Bi2GeTe4 in R-3m, rhombohedral, isolated sheet, 1 layer / DFT (LDA) / EA: 4.49 eV
AlGaInSb3(11-20) surface in P3m1, trigonal, 8.9 Å film / DFT-PBEsol / EA: 4.02 eV
cubic Li2S(110) surface, 4.0 Å film / hybrid DFT (HSE06) / EA: 1.60 eV
InGaS2, sheet / DFT (LDA) (remark: doubtful) / EA: 4.95 eV
Hf2KLaO6(100) surface in Imm2, orthorhombic, 5.9 Å film / HSEsol / EA: 1.54 eV
ordered In0.75Al0.25P(11-20) surface in P3m1, trigonal, 4.1 Å film / HSE06@PBE / EA: 3.39 eV
Na3In2CoO6 in C2/m, (010) surface, 9.4 Å film / hybrid DFT (HSE06) / EA: 2.80 eV
chalcopyrite CdSnAs2 in I-42d, (110) surface, 4.3 Å film / hybrid DFT (HSE06) / EA: 3.97 eV; vs observed: CdSnAs2 (I-42d): electron affinity = 4.9 eV
SO6I2 in C2/c, sheet, 1 layer / HSE06@PBE / EA: 4.92 eV
villiaumite (FNa), (001) surface plane, 4.5 Å film / DFT (LDA) / EA: 1.33 eV
Ca2PbF6 in P-3m1, (10-10) surface, 13.9 Å film / PBE0@PBE / EA: 1.34 eV
CLaLi3Se(11-20) surface in P3m1, trigonal, 8.1 Å film / HSE06@PBE / EA: 1.84 eV